First-principles data

| crystal | symmetry | functional | result |
|---|---|---|---|
| K3La2SmTe6 | C2/m | r2SCAN+rVV10 | average volume per atom 38 Å^3/atom |
| zirconium rhodium germanide ZrRhGe | Pnma | r²SCAN | modulus of rigidity 86.6 GPa; modulus of elasticity 223 GPa; Poisson ratio 0.29; volumetric mass density 8.84 g/cm³; inverse volume compressibility 178 GPa; A_U 0.15 |